{"compound": "amorphous phase of In-Ga-Zn-O with 1:2:1 cation stoichiometry", "system": "O atom (bonded to 2 Ga and 1 Zn; 3.39 Å from the defect) at an O vacancy (charge +2; the missing O was bonded to 3 Ga; nearest metals Ga at 2.5 Å, Ga at 2.7 Å, Ga at 3.3 Å, Zn at 3.3 Å and Zn at 3.4 Å)", "method": "r2SCAN meta-GGA", "remark": "such values missed their lab check; a learned potential made the glass; includes a lasting rearrangement of the glass", "electric quadrupole coupling constant C_Q of the O-17 nucleus [MHz]": 4.67, "η (EFG)": 0.56}
{"compound": "In-Ga-O in the amorphous phase (In:Ga at. ratio 1:1)", "system": "O atom (bonded to 1 In and 2 Ga; 2.57 Å from the defect) at interstitial H (charge -1; as a hydroxyl; nearest metals Ga at 2.4 Å, Ga at 2.5 Å, Ga at 2.5 Å, Ga at 2.8 Å and In at 2.9 Å)", "method": "LAK on r²SCAN geometries", "remark": "such values missed their lab check; a learned potential made the glass; it may ionize in a larger cell; metals trap two of the electrons, and in HSE06 such forms are almost never as stable as charge +1; includes a lasting rearrangement of the glass", "electric quadrupole coupling constant C_Q of the O-17 nucleus [MHz]": -2.98}
{"compound": "amorphous InGaZnO4 (cooled at 270 K/ps)", "system": "O atom (bonded to 2 In and 1 Ga; 1.85 Å from the defect) at an O vacancy holding two H (charge +2; as one H on metal and a hydroxyl; the missing O was bonded to 2 In and 2 Ga; nearest metals Ga at 1.8 Å, In at 2.0 Å, Ga at 2.4 Å, In at 2.6 Å and In at 3.7 Å)", "method": "LAK on r²SCAN geometries", "remark": "such values missed their lab check; a learned potential made the glass", "electric quadrupole coupling constant C_Q of the O-17 nucleus [MHz]": 3.32}
{"compound": "amorphous phase of In-Ga-Zn-O with 2:3:1 cation stoichiometry", "system": "O atom (bonded to 4 In at 2.07 to 2.33 Å), quenched, defect-free, sample ID 1", "method": "HSE06 on r²SCAN geometries", "remark": "such values missed their lab check; a learned potential made the glass", "electric quadrupole coupling constant C_Q of the O-17 nucleus [MHz]": -2.52}
{"compound": "amorphous phase of In-Ga-Zn-O with 1:1:4 cation stoichiometry", "system": "O atom (bonded to 1 Ga and 3 Zn at 1.82 to 2.13 Å), quenched, defect-free, sample ID 3", "method": "r²SCAN with semicore states", "remark": "such values missed their lab check; a learned potential made the glass; the sign means little, as η is near 1", "electric quadrupole coupling constant C_Q of the O-17 nucleus [MHz]": 2.72}
{"compound": "In-Ga-O in the amorphous phase (In:Ga at. ratio 3:1)", "system": "O atom (bonded to 2 In and 1 Ga; 3.28 Å from the defect) at interstitial H (charge +1; as a hydroxyl; nearest metals In at 2.6 Å, In at 2.7 Å, In at 2.8 Å, Ga at 2.9 Å and In at 3.5 Å)", "method": "LAK on r²SCAN geometries", "remark": "such values missed their lab check; a learned potential made the glass", "electric quadrupole coupling constant C_Q of the O-17 nucleus [MHz]": 5.25}
{"compound": "amorphous phase of In-Ga-Zn-O with 10:1:1 cation stoichiometry", "system": "O atom (bonded to 2 In and 2 Zn at 1.91 to 2.21 Å), quenched, defect-free, sample ID 2", "method": "LAK on r²SCAN geometries", "remark": "such values missed their lab check; a learned potential made the glass", "electric quadrupole coupling constant C_Q of the O-17 nucleus [MHz]": 2.73}
{"compound": "amorphous phase of In-Ga-Zn-O with 3:1:2 cation stoichiometry", "system": "O atom (bonded to 3 In and 1 Zn; 3.05 Å from the defect) at an O vacancy holding two H (charge 0; as two H on metals; the missing O was bonded to 1 In, 1 Ga and 2 Zn; nearest metals Zn at 1.9 Å, Ga at 1.9 Å, Zn at 2.2 Å, In at 2.8 Å and Ga at 3.4 Å)", "method": "HSE06 on r²SCAN geometries", "remark": "such values missed their lab check; a learned potential made the glass", "electric quadrupole coupling constant C_Q of the O-17 nucleus [MHz]": 4.29}
{"compound": "amorphous phase of In-Ga-Zn-O with 2:1:3 cation stoichiometry", "system": "O atom (neighbours Ga at 2.01 Å (which has 4 O), Ga at 2.01 Å (4 O), Zn at 2.06 Å (4 O), Zn at 2.14 Å (4 O); 2.21 Å from the defect) at an O vacancy (charge +2; the missing O was bonded to 1 In, 1 Ga and 2 Zn; nearest metals Zn at 2.1 Å, Zn at 2.2 Å, In at 2.4 Å, Ga at 2.5 Å and In at 3.0 Å)", "method": "r2SCAN meta-GGA", "remark": "such values missed their lab check; a learned potential made the glass", "electric quadrupole coupling constant C_Q of the O-17 nucleus [MHz]": 2.18, "η (EFG)": 0.70}
{"compound": "In-Zn-O in the amorphous phase (In:Zn at. ratio 1:2)", "system": "O atom (bonded to 4 Zn; 3.04 Å from the defect) at interstitial H (charge -1; as a hydroxyl; nearest metals Zn at 2.3 Å, Zn at 2.4 Å, Zn at 2.5 Å, In at 2.8 Å and Zn at 3.0 Å)", "method": "r2SCAN meta-GGA", "remark": "such values missed their lab check; a learned potential made the glass; metals trap two of the electrons, and in HSE06 such forms are almost never as stable as charge +1", "electric quadrupole coupling constant C_Q of the O-17 nucleus [MHz]": 2.39, "η (EFG)": 0.38}
{"compound": "amorphous phase of In-Ga-Zn-O with 1:1:2 cation stoichiometry", "system": "O atom (bonded to 2 Ga and 1 Zn at 1.84 to 1.97 Å) (the lower in coupling of 2 such), quenched, defect-free, sample ID 5", "method": "r²SCAN with semicore states", "remark": "such values missed their lab check; a learned potential made the glass", "electric quadrupole coupling constant C_Q of the O-17 nucleus [MHz]": 4.12}
{"compound": "Ga2O3 in the amorphous phase", "system": "O atom (bonded to 3 Ga at 1.86 to 1.93 Å), quenched, defect-free, sample ID 4", "method": "HSE06 on r²SCAN geometries", "remark": "such values missed their lab check; a learned potential made the glass", "electric quadrupole coupling constant C_Q of the O-17 nucleus [MHz]": 5.94}
{"compound": "In2O3 in the amorphous phase", "system": "O atom (bonded to 4 In; 3.46 Å from the defect) at interstitial H (charge +1; as a hydroxyl; nearest metals In at 2.6 Å, In at 2.6 Å, In at 2.7 Å, In at 3.1 Å and In at 3.3 Å)", "method": "r2SCAN meta-GGA", "remark": "such values missed their lab check; a learned potential made the glass; the sign means little, as η is near 1", "electric quadrupole coupling constant C_Q of the O-17 nucleus [MHz]": -1.87, "η (EFG)": 0.98}
{"compound": "amorphous phase of In-Ga-Zn-O with 2:1:2 cation stoichiometry", "system": "O atom (bonded to 1 In and 3 Ga; 3.28 Å from the defect) at interstitial H (charge -1; as H on metal; nearest metals In at 1.8 Å, In at 2.0 Å, In at 3.0 Å, Ga at 3.0 Å and Zn at 3.2 Å)", "method": "HSE06 on r²SCAN geometries", "remark": "such values missed their lab check; a learned potential made the glass; usually not the lowest form at this charge", "electric quadrupole coupling constant C_Q of the O-17 nucleus [MHz]": -1.92}
{"compound": "amorphous phase of In-Ga-Zn-O with 3:2:1 cation stoichiometry", "system": "O atom (bonded to 1 In and 2 Ga at 1.88 to 2.11 Å), quenched, defect-free, sample ID 2", "method": "r2SCAN meta-GGA", "remark": "such values missed their lab check; a learned potential made the glass", "electric quadrupole coupling constant C_Q of the O-17 nucleus [MHz]": 4.41, "η (EFG)": 0.20}
{"compound": "In-Ga-O in the amorphous phase (In:Ga at. ratio 2:1)", "system": "O atom (bonded to 4 In at 2.07 to 2.34 Å), quenched, defect-free, sample ID 2", "method": "r2SCAN meta-GGA", "remark": "such values missed their lab check; a learned potential made the glass", "electric quadrupole coupling constant C_Q of the O-17 nucleus [MHz]": 2.50, "η (EFG)": 0.56}
{"compound": "In-Ga-O in the amorphous phase (In:Ga at. ratio 1:5)", "system": "O atom (bonded to 1 In and 2 Ga at 1.92 to 2.09 Å), quenched, defect-free, sample ID 1", "method": "LAK on r²SCAN geometries", "remark": "such values missed their lab check; a learned potential made the glass", "electric quadrupole coupling constant C_Q of the O-17 nucleus [MHz]": 4.60}
{"compound": "amorphous phase of In-Ga-Zn-O with 2:1:1 cation stoichiometry", "system": "O atom (bonded to 3 In and 1 Ga; 3.62 Å from the defect) at an O vacancy holding one H (charge -1; as H on metal; the missing O was bonded to 2 In and 1 Ga; nearest metals Ga at 1.5 Å, In at 1.7 Å, In at 2.3 Å, Ga at 3.8 Å and In at 3.9 Å)", "method": "LAK on r²SCAN geometries", "remark": "such values missed their lab check; a learned potential made the glass; metals trap two of the electrons, and in HSE06 such forms are almost never as stable as charge +1", "electric quadrupole coupling constant C_Q of the O-17 nucleus [MHz]": 2.78}
{"compound": "In-Zn-O in the amorphous phase (In:Zn at. ratio 2:1)", "system": "O atom (bonded to 1 In and 3 Zn; 2.92 Å from the defect) at an O vacancy holding one H (charge +1; as H on metal; the missing O was bonded to 2 In and 2 Zn; nearest metals In at 2.1 Å, Zn at 2.2 Å, Zn at 2.6 Å, In at 2.6 Å and Zn at 3.3 Å)", "method": "HSE06 on r²SCAN geometries", "remark": "such values missed their lab check; a learned potential made the glass", "electric quadrupole coupling constant C_Q of the O-17 nucleus [MHz]": -1.73}
{"compound": "In-Zn-O in the amorphous phase (In:Zn at. ratio 1:1)", "system": "O atom (neighbours Zn at 1.91 Å (which has 4 O), Zn at 1.97 Å (4 O), Zn at 2.07 Å (4 O), In at 2.20 Å (5 O); 2.55 Å from the defect) at interstitial H (charge -1; as H on metal; nearest metals Zn at 1.7 Å, In at 1.8 Å, Zn at 2.5 Å, In at 2.8 Å and Zn at 3.3 Å)", "method": "HSE06 on r²SCAN geometries", "remark": "such values missed their lab check; a learned potential made the glass; usually not the lowest form at this charge", "electric quadrupole coupling constant C_Q of the O-17 nucleus [MHz]": -2.68, "η (EFG)": 0.39}
{"compound": "amorphous phase of In-Ga-Zn-O with 1:3:6 cation stoichiometry", "system": "O atom (bonded to 1 Ga and 3 Zn at 1.84 to 2.26 Å), quenched, defect-free, sample ID 1", "method": "HSE06 on r²SCAN geometries", "remark": "such values missed their lab check; a learned potential made the glass; the sign means little, as η is near 1", "electric quadrupole coupling constant C_Q of the O-17 nucleus [MHz]": 4.04}
{"compound": "amorphous phase of In-Ga-Zn-O with 4:2:3 cation stoichiometry", "system": "O atom (bonded to 2 In and 2 Zn; 3.57 Å from the defect) at an O vacancy holding one H (charge -1; as H on metal; the missing O was bonded to 1 In, 1 Ga and 2 Zn; nearest metals In at 1.4 Å, In at 2.1 Å, In at 2.1 Å, Zn at 3.0 Å and Ga at 3.4 Å)", "method": "HSE06 on r²SCAN geometries", "remark": "such values missed their lab check; a learned potential made the glass; metals trap two of the electrons, and in HSE06 such forms are almost never as stable as charge +1", "electric quadrupole coupling constant C_Q of the O-17 nucleus [MHz]": -3.41}
{"compound": "In-Zn-O in the amorphous phase (In:Zn at. ratio 1:3)", "system": "O atom (bonded to 2 In and 1 Zn at 1.95 to 2.25 Å), quenched, defect-free, sample ID 1", "method": "r²SCAN with semicore states", "remark": "such values missed their lab check; a learned potential made the glass", "electric quadrupole coupling constant C_Q of the O-17 nucleus [MHz]": -4.68}